LDA on r2SCAN+rVV10 geometries predicts that a shorted capacitor of wurtzite GaN (0001) between Cu(111) electrodes (8 cation planes thick, fcc Cu strained to fit the film, abrupt single-domain model) (remark: the same calculation in r2SCAN+rVV10 missed its lab check; includes any change in the interface's bonding) has a switching-induced shift of the electron injection barrier (P away from minus toward the electrode) of -0.06 eV. LDA on r2SCAN+rVV10 geometries gives a zero-bias junction of w-Al$_{0.67}$Sc$_{0.33}$N(0001) with Ti-terminated TiN(111) on both sides (8 cation planes thick, ordered alloy with zigzag chains of the rarer cation, at +1% biaxial strain, rock-salt TiN strained to fit the film, abrupt single-domain model) (remark: the same calculation in r2SCAN+rVV10 missed its lab check; includes any change in the interface's bonding) a switching-induced shift of the electron injection barrier (P away from minus toward the electrode) of -0.91 eV. r2SCAN+rVV10 predicts that a shorted capacitor of polar (Pca21) ZrO2 (001) between CoAl(110) electrodes (8 cation planes thick, CsCl-type CoAl strained to fit the film, abrupt single-domain model, polarization counted from cubic fluorite) (remark: this method missed its lab check; the electrode is strained by up to 6.5%; sensitive to spin; includes any change in the interface's bonding) has a switching-induced shift of the electron injection barrier (P away from minus toward the electrode) of -0.78 eV, an n-type SBH difference between polarization states (away from minus toward the electrode, scaled to large film thickness) of -0.63 eV and an effective interfacial screening length of -0.051 angstrom. TASK on r2SCAN+rVV10 geometries predicts that a shorted metal-ferroelectric-metal structure of Pca2_1 Hf$_{0.5}$Zr$_{0.5}$O$_{2}$(001) with Mo(110) as top and bottom electrodes (film: ordered alloy of 8 cation planes, biaxial strain: -1%, electrodes: bcc Mo strained to the film, interfaces: abrupt, single domain, P reference: cubic fluorite) (remark: the same calculation in r2SCAN+rVV10 missed its lab check; includes any change in the interface's bonding) has a switching-induced shift of the electron injection barrier (P away from minus toward the electrode) of 0.01 eV. PBEsol on r2SCAN+rVV10 geometries gives a shorted metal-ferroelectric-metal structure of Pca2_1 Hf$_{0.5}$Zr$_{0.5}$O$_{2}$(111) with Ru(0001) as top and bottom electrodes (6 cation planes thick, ordered alloy, hcp Ru strained to fit the film, abrupt single-domain model, polarization counted from cubic fluorite, with 1 O added for each outermost cation at its top interface, at the top electrode) (remark: the same calculation in r2SCAN+rVV10 missed its lab check; includes any change in the interface's bonding) a switching-induced shift of the electron injection barrier (P away from minus toward the electrode) of -0.03 eV. PBEsol on r2SCAN+rVV10 geometries predicts that a shorted capacitor of tetragonal (P4mm) KNbO3 (001) between Ni-ended NiAl(001) electrodes (17 cation planes thick, ending in NbO2, CsCl-type NiAl strained to fit the film, abrupt single-domain model) (remark: the same calculation in r2SCAN+rVV10 missed its lab check; sensitive to the k-mesh; carriers spilled into the film in r2SCAN+rVV10, so barriers and fields reflect a pinned band edge, not the interface; includes any change in the interface's bonding) has a switching-induced shift of the electron injection barrier (P away from minus toward the electrode) of 0.35 eV. RPBE on r2SCAN+rVV10 geometries predicts that a metal-ferroelectric-metal stack of (111)-oriented Pca2_1 Hf$_{0.5}$Zr$_{0.5}$O$_{2}$ and Cu(111) electrodes at zero bias (t$_{FE}$ = 6 cation layers, ordered alloy, Cu (FCC) strained to match the FE, single domain, abrupt metal/FE interfaces, P = 0 for cubic fluorite) (remark: the same calculation in r2SCAN+rVV10 missed its lab check; the electrode is strained by up to 5.7%; includes any change in the interface's bonding) has a switching-induced shift of the electron injection barrier (P away from minus toward the electrode) of 0.11 eV. TASK on r2SCAN+rVV10 geometries gives a shorted capacitor of polar (Pca21) Hf0.5Zr0.5O2 (001) between O-ended IrO2(100) electrodes (8 cation planes thick, ordered alloy, rutile IrO2 strained to fit the film, abrupt single-domain model, polarization counted from cubic fluorite) (remark: the same calculation in r2SCAN+rVV10 missed its lab check; includes any change in the interface's bonding) a switching-induced shift of the electron injection barrier (P away from minus toward the electrode) of 1.90 eV. r2SCAN+rVV10 predicts that (0001)-oriented wurtzite Al$_{0.67}$Sc$_{0.33}$N between shorted (111)-oriented platinum electrodes (8 cation planes thick, ordered alloy with zigzag chains of the rarer cation, at +1% biaxial strain, fcc Pt strained to fit the film, abrupt single-domain model) (remark: this method missed its lab check; includes any change in the interface's bonding) has a switching-induced shift of the electron injection barrier (P away from minus toward the electrode) of -0.20 eV, an n-type SBH difference between polarization states (away from minus toward the electrode, scaled to large film thickness) of -0.20 eV and an effective interfacial screening length of -0.009 angstrom. TASK on r2SCAN+rVV10 geometries gives a shorted ZrO$_{2}$ FeCAP (Pca21 phase, (001) orientation) with WSi$_{2}$(110) on both sides (8 cation planes thick, tetragonal WSi2 strained to fit the film, abrupt single-domain model, polarization counted from cubic fluorite) (remark: the same calculation in r2SCAN+rVV10 missed its lab check; the electrode is strained by up to 7.2%; includes any change in the interface's bonding) a switching-induced shift of the electron injection barrier (P away from minus toward the electrode) of -0.80 eV. RPBE on r2SCAN+rVV10 geometries gives a wurtzite Al$_{0.75}$Sc$_{0.25}$N(0001) capacitor with Hf(0001) electrodes under short-circuit boundary conditions (8 cation monolayers, zigzag-chain minority-cation order, hcp Hf epitaxially strained to the film, single-domain state) (remark: the same calculation in r2SCAN+rVV10 missed its lab check; an interface reacted; includes any change in the interface's bonding) a switching-induced shift of the electron injection barrier (P away from minus toward the electrode) of -0.73 eV. PBEsol with a finer k-mesh on r2SCAN+rVV10 geometries predicts that a shorted capacitor of tetragonal (P4mm) BaTiO3 (001) between Ir-ended IrAl(001) electrodes (16 cation planes thick, ending in TiO2 below and BaO above, CsCl-type IrAl strained to fit the film, abrupt single-domain model, at the top electrode) (remark: the same calculation in r2SCAN+rVV10 missed its lab check; the electrode is strained by up to 6.2%; a band edge may be pinned at the Fermi level; carriers spilled into the film in r2SCAN+rVV10, so barriers and fields reflect a pinned band edge, not the interface; includes any change in the interface's bonding) has a switching-induced shift of the electron injection barrier (P away from minus toward the electrode) of -0.79 eV. PBEsol with a finer k-mesh on r2SCAN+rVV10 geometries gives (0001)-oriented wurtzite GaN between shorted (111)-oriented aluminum electrodes (8 cation planes thick, fcc Al strained to fit the film, single domain) (remark: the same calculation in r2SCAN+rVV10 missed its lab check; an electrode reconstructed; an interface reacted; sensitive to the k-mesh; includes any change in the interface's bonding) a switching-induced shift of the electron injection barrier (P away from minus toward the electrode) of -0.02 eV. PBEsol with a finer k-mesh on r2SCAN+rVV10 geometries gives a shorted metal-ferroelectric-metal structure of Pca2_1 Hf$_{0.5}$Zr$_{0.5}$O$_{2}$(001) with W(110) as top and bottom electrodes (8 cation planes thick, ordered alloy, bcc W strained to fit the film, abrupt single-domain model, polarization counted from cubic fluorite, with W in place of all the outermost cations and 1 O added for each outermost cation at its top interface, at the top electrode) (remark: the same calculation in r2SCAN+rVV10 missed its lab check; includes any change in the interface's bonding) a switching-induced shift of the electron injection barrier (P away from minus toward the electrode) of 0.85 eV. PBEsol with a finer k-mesh on r2SCAN+rVV10 geometries gives the TiN/o-Hf$_{0.5}$Zr$_{0.5}$O$_{2}$/TiN stack in short circuit ((001)-oriented Pca2_1 film, Ti-terminated (111) electrodes) (8 cation planes thick, ordered alloy, rock-salt TiN strained to fit the film, abrupt single-domain model, polarization counted from cubic fluorite, with 1/2 O added for each outermost cation at its top interface, at the top electrode) (remark: the same calculation in r2SCAN+rVV10 missed its lab check; includes any change in the interface's bonding) a switching-induced shift of the electron injection barrier (P away from minus toward the electrode) of 0.17 eV. spin-polarized r2SCAN+rVV10 on geometries relaxed without spin gives a shorted capacitor of tetragonal (P4mm) BaTiO3 (001) between Pd(001) electrodes (17 cation planes thick, ending in TiO2, fcc Pd strained to fit the film, abrupt single-domain model) (remark: the same calculation in r2SCAN+rVV10 missed its lab check; carriers spilled into the film in r2SCAN+rVV10, so barriers and fields reflect a pinned band edge, not the interface; includes any change in the interface's bonding) a switching-induced shift of the electron injection barrier (P away from minus toward the electrode) of 0.65 eV. LDA on r2SCAN+rVV10 geometries predicts that a shorted capacitor of wurtzite GaN (0001) between Si-ended CoSi2(111) electrodes (8 cation planes thick, fluorite-type CoSi2 strained to fit the film, abrupt single-domain model) (remark: the same calculation in r2SCAN+rVV10 missed its lab check; an electrode reconstructed; a band edge is near the Fermi level in r2SCAN+rVV10, so carriers may spill into the film; includes any change in the interface's bonding) has a switching-induced shift of the electron injection barrier (P away from minus toward the electrode) of -0.82 eV. r2SCAN+rVV10 gives a zero-bias junction of w-AlN(0001) with Ni-terminated NiSi$_{2}$(001) on both sides (8-cation-plane slab, NiSi$_{2}$ of the fluorite type strained in plane to fit the ferroelectric, abrupt interfaces, no domain walls) (remark: this method missed its lab check; an electrode reconstructed; includes any change in the interface's bonding) a switching-induced shift of the electron injection barrier (P away from minus toward the electrode) of 0.73 eV, an n-type SBH difference between polarization states (away from minus toward the electrode, scaled to large film thickness) of 0.75 eV and an effective interfacial screening length of 0.025 angstrom. spin-polarized r2SCAN+rVV10 on geometries relaxed without spin predicts that a shorted capacitor of wurtzite AlN (0001) between N-ended WN(0001) electrodes (8 cation planes thick, NiAs-type WN strained to fit the film, abrupt single-domain model) (remark: the same calculation in r2SCAN+rVV10 missed its lab check; an electrode reconstructed; sensitive to spin; includes any change in the interface's bonding) has a switching-induced shift of the electron injection barrier (P away from minus toward the electrode) of -0.25 eV. LDA on r2SCAN+rVV10 geometries gives a wurtzite AlN(0001) slab between two RhAl(110) contacts held at equal potential (idealized single-domain stack with sharp interfaces, film of 8 cation planes, its in-plane lattice imposed on RhAl (CsCl prototype)) (remark: the same calculation in r2SCAN+rVV10 missed its lab check; the electrode is strained by up to 6.4%; sensitive to the k-mesh; includes any change in the interface's bonding) a switching-induced shift of the electron injection barrier (P away from minus toward the electrode) of 0.20 eV. TASK on r2SCAN+rVV10 geometries gives a shorted capacitor of wurtzite AlN (0001) between W(110) electrodes (10 cation planes thick, bcc W strained to fit the film, abrupt single-domain model) (remark: the same calculation in r2SCAN+rVV10 missed its lab check; includes any change in the interface's bonding) a switching-induced shift of the electron injection barrier (P away from minus toward the electrode) of -0.92 eV. PBEsol on r2SCAN+rVV10 geometries predicts that a metal-ferroelectric-metal stack of (111)-oriented Pca2_1 HfO$_{2}$ and Ir(111) electrodes at zero bias (t$_{FE}$ = 6 cation layers, Ir (fcc) strained to the FE, abrupt interfaces, single domain, P referenced to Fm-3m fluorite) (remark: the same calculation in r2SCAN+rVV10 missed its lab check; includes any change in the interface's bonding) has a switching-induced shift of the electron injection barrier (P away from minus toward the electrode) of -0.13 eV. r2SCAN+rVV10 gives a short-circuited capacitor of tetragonal P4mm KNbO$_{3}$(001) with Rh-terminated RhAl(001) electrodes (single-domain NbO$_{2}$-terminated slab, 17 cation layers thick, CsCl-type RhAl constrained to the slab's in-plane lattice, abrupt contacts) (remark: this method missed its lab check; the electrode is strained by up to 5.6%; sensitive to the k-mesh; carriers spilled into the film in r2SCAN+rVV10, so barriers and fields reflect a pinned band edge, not the interface; includes any change in the interface's bonding) a switching-induced shift of the electron injection barrier (P away from minus toward the electrode) of 0.37 eV, an n-type SBH difference between polarization states (away from minus toward the electrode, scaled to large film thickness) of 0.46 eV and an effective interfacial screening length of 0.054 angstrom. spin-polarized r2SCAN+rVV10 on geometries relaxed without spin gives a shorted capacitor of polar (Pca21) ZrO2 (001) between V-ended VN(111) electrodes (8 cation planes thick, rock-salt VN strained to fit the film, abrupt single-domain model, polarization counted from cubic fluorite) (remark: the same calculation in r2SCAN+rVV10 missed its lab check; the electrode is strained by up to 5.0%; includes any change in the interface's bonding) a switching-induced shift of the electron injection barrier (P away from minus toward the electrode) of -0.23 eV.